Computed values

Compound; Space group; experimental value; Theory; Result
CaNiPtSi2; I-4m2; -; r2SCAN meta-GGA; formation energy -0.8 eV atom⁻¹
MgCu8In3; R3m; -; r2SCAN meta-GGA; calculated energy band gap 0.0 eV
inverse spinel nickel aluminate; Imma; NiAl2O4 (spinel, Fd-3m): density 4.5 g/cm³ (X-ray density); r2SCAN+U; "modulus of elasticity in shear 82.7 GPa; E 219 GPa; Poisson coefficient 0.32; calculated density 4.43 g/cm3; incompressibility K 206 GPa; universal anisotropy index A^U 0.93"
KCr5Te8; C2/m; -; r2SCAN+rVV10; "number of 3p electrons per potassium atom in filled states 6.0; normalized first moment of the occupied K 3p projected density of states about EF -15.11 eV; number of 3d electrons per chromium atom in filled states 4.9; normalized first moment of the occupied Cr 3d projected density of states about EF -2.39 eV; number of 5s electrons per tellurium atom in filled states 1.8; normalized first moment of the occupied Te 5s projected density of states about EF -11.37 eV"